Calculated properties

Task: estimate the r²SCAN result for La5PTe4 [I4/mmm].
Answer: K_0 59 GPa

Q: What does r²SCAN give for Nb3Cr3N (niobium chromium nitride) [Fd-3m]?
A: The K_0 is 214 GPa.

Task: estimate the r²SCAN+rVV10 result for Tb3GaTe2 (terbium gallium telluride) [C2/m].
Answer: K_0 62 GPa

Task: estimate the r²SCAN+rVV10 result for Y2C electride [R-3m].
Answer: K_0 66 GPa

Q: What does r²SCAN+rVV10 give for Tm2InTe (thulium indium telluride) [Cmcm]?
A: The K_0 is 70 GPa.

Task: estimate the r²SCAN result for ZnSnAsP [Cc].
Answer: K_0 68 GPa

Task: estimate the r²SCAN+rVV10 result for HgIn6Te4 (mercury indium telluride) [P-1].
Answer: K_0 36 GPa

Q: What does GGA-PBEsol give for CoP (cobalt phosphide) [Pnma]?
A: The K_0 is 221 GPa.

Q: What does r²SCAN+rVV10 give for intermetallic Li3Ca3In8 [Immm]?
A: The K_0 is 39 GPa.

Q: What does r²SCAN give for Mg17CdAl11 [Cm]?
A: The K_0 is 54 GPa.

Q: What does r²SCAN give for intermetallic MgAl [P4/mmm]?
A: The K_0 is 60 GPa.

Task: estimate the r²SCAN+rVV10 result for Pd2Se3 (palladium selenide) [Cmcm].
Answer: K_0 34 GPa

Task: estimate the r²SCAN result for RbRu2S2 (rubidium ruthenium sulfide) [I4/mmm].
Answer: K_0 69 GPa

Task: estimate the r²SCAN+rVV10 result for HfP2O6F2 [P-3m1].
Answer: K_0 39 GPa

Q: What does r²SCAN give for V2Si (vanadium silicide) [I4/mcm]?
A: The K_0 is 203 GPa.

Task: estimate the r²SCAN+rVV10 result for CsHg [P-1].
Answer: K_0 9 GPa

Q: What does r²SCAN+D4 give for intermetallic DyTh2 [P-3m1]?
A: The K_0 is 51 GPa.

Task: estimate the r²SCAN result for Sr2NiWO6 (strontium nickel tungsten oxide) [I4/m].
Answer: K_0 156 GPa

Q: What does GGA-PBEsol give for Zr4TlC3 (zirconium thallium carbide) [P63/mmc]?
A: The K_0 is 163 GPa.

Task: estimate the r²SCAN result for intermetallic OsSn [P213].
Answer: K_0 188 GPa

Q: What does r²SCAN give for intermetallic TmNiIn4 [Cmcm]?
A: The K_0 is 80 GPa.

Task: estimate the r²SCAN+rVV10 result for AgFeMo2O8 [C2/m].
Answer: K_0 48 GPa

Task: estimate the r²SCAN result for Li2CaGd3Ru2O12 [P1].
Answer: K_0 125 GPa

Task: estimate the r²SCAN result for intermetallic Mn2Pd3 [C2/m].
Answer: K_0 139 GPa